Simulation summary

* TiTa$_3$C$_2$ (space group P3m1, no. 156): DFT (r2SCAN) cell volume per atom 13.6 Å^3/atom
* NaRbAu$_2$ (space group P4/mmm, no. 123): PET-OMAD-S (machine-learned potential) compression modulus 22 GPa
* Sr2SiO4 (space group I4/mmm): rMS-RPBEl directionally averaged hole effective mass (harmonic mean) 1.216 m_0
* Pb$_3$ZnSe$_2$Te$_2$ (space group R$\bar{3}$m, no. 166), on the lattice of Pb3CdSe2Te2: HSE03 computed band gap E$_g$ 0.51 eV
* InAlN$_2$ (space group P3m1, no. 156), -1.5% uniaxial strain along [0001]: DSH computed lowest direct bandgap 2.073 eV; vs measured: Al0.5In0.5N (alloy, wurtzite, P63mc): optical gap 2.56 eV (film, sputtered on sapphire, degenerate n-type 10^20-10^21 cm-3, Burstein-Moss shifted)
* ZrAgGa (space group F$\bar{4}$3m, no. 216): DFT-PBEsol lowest q = 0 optical phonon frequency ν$_{opt}$ (minus sign if imaginary) 167.1 cm⁻¹
* Sn$_3$Pb$_3$Si$_2$ (space group P3m1, no. 156): hybrid DFT (HSE06) DOS near E$_F$ (about ±0.2 eV) 0.159 states/eV per atom
* Mg$_2$ScSn (space group P4/mmm, no. 123), +2.4% biaxial strain in the (001) plane: DFT (r2SCAN) (remark: without LO-TO splitting) maximum zone-center phonon frequency (no LO-TO splitting) 268 cm⁻¹